First-principles data

formula, case, functional, remark, result
α-GaN, "substitutional Re impurity at the Ga site, charge +4, atom: N with 1 Re at 1.83 Å and 3 Ga at 2.14 Å, 1.8 Å from the defect", r2SCAN, -, Bader charge of N (ground state) -1.33 e; change in the Bader charge of N (from the perfect crystal) 0.28 e
w-AlN, "substitutional Sc impurity at the Al site adjacent to a substitutional C impurity at the N site, defect charge of +3", r2SCAN, -, "Bader charge of N (one atom 2.9 Å from the defect's centre, the higher in value of 2 sorts there) -2.25 e; Bader charge of N (one atom 3.0 Å from the defect's centre) -2.22 e; Bader charge of N (one atom 3.1 Å from the defect's centre) -2.37 e; Bader charge of N (mean over 2 atoms 3.4 Å from the defect's centre) -2.38 e; Bader charge of Al (one atom 3.5 Å from the defect's centre) 2.40 e; Bader charge of N (one atom 3.5 Å from the defect's centre) -2.37 e"
(0001) surface of β-Si3N4 with OH and NH coverages of 6.0 and 6.0 nm⁻², "surface N atom (bonded to 2 H and 2 Si; donating 2 H bonds to O; 1.3 Å below the adsorbate-free surface's top heavy atom) beside intact adsorbed ZrCl4, adsorption density 0.67 nm⁻²", r²SCAN on r²SCAN+rVV10 geometries, "the surface is metastable, as it has a lower form; a bond of the surface opens", "Bader charge of N (ground state) -1.80 e; Bader charge of N (with the core hole, counting its charge) -1.55 e"